When CsTl2CuCl5 (I422) is calculated with r²SCAN+U+rVV10, the average QTAIM atomic volume of Cs is 35.7 Å^3, the average QTAIM atomic volume of Tl is 29.0 Å^3, the average QTAIM atomic volume of Cu is 13.1 Å^3 and the average QTAIM atomic volume of Cl is 30.1 Å^3.
When ZnPu2F8 (C2/m) is calculated with DFT (r2SCAN), the total magnetic moment per atom is 0.0 μB/atom.
When Nb2RhGa (Pmmm) is calculated with DFT (r2SCAN), the electric field gradient (EFG) Vzz at gallium nuclei is 6.83 ×10²¹ V/m², the ηQ(Ga) is 0.82, the magnitude of CQ(Ga) is 28.3 MHz and the highest pure quadrupole resonance frequency of gallium is 15.6 MHz.
When Zn3FeO4 (Amm2) is calculated with r²SCAN+U, the first-neighbor distance r(Zn–O) is 1.96 Å and the first-neighbor distance r(Fe–O) is 2.00 Å.
When CuMg2F6 (P4_2/mnm) is calculated with DFT (r2SCAN), the total magnetic moment per atom is 0.0 μB/atom.
When Sc5CoPt2In2 (P4/mbm) is calculated with DFT (r2SCAN), the first-neighbor distance r(Sc–Pt) is 2.67 Å, the first-neighbor distance r(Sc–Co) is 2.74 Å and the first-neighbor distance r(Pt–In) is 3.01 Å.
We ran r²SCAN+U on Cr3W(PO4)6 (P1) and found that its total magnetic moment per atom is 0.2 μB/atom.
We ran r²SCAN+U on AlMoO3 (P21/m) and found that its spacing between the uppermost valence band and the next one of like spin is 0.00 eV.
We ran DFT (r2SCAN) on Au8In2Ge (Immm) and found that its σ_abs/V for a small spherical nanoparticle in water at λ = 400–700 nm is 18 μm²/μm³ and its σ_abs/V for a small spherical nanoparticle in water at λ = 700–1350 nm is 2.7 μm²/μm³.
When AgAu2Zn3 (Cmmm) is calculated with DFT (r2SCAN), the wavelength of the dip in reflectivity is 440 nm and the R at the reflectance dip is 61 %.
We ran DFT (r2SCAN) on Zr2Ru (I4/mmm) and found that its unscreened plasma energy of the conduction electrons is 4.52 eV, its lowest principal unscreened plasma frequency is 3.12 eV, its lowest plasmon frequency is 13.06 eV, its solar absorptivity of the opaque material is 42 %, its visible light transmittance of a 10 nm film is 16 % and its width of the hyperbolic region is 0.00 eV.
When BaCa2RhIn (P4/mmm) is calculated with DFT (r2SCAN), the wavelength of the dip in reflectivity is 390 nm and the R at the reflectance dip is 35 %.